Calculated properties

## CrMoGe2O4 (space group No. 166), 1/1 superlattice
DFT (r2SCAN) results
heat of formation: -1.5 eV/atom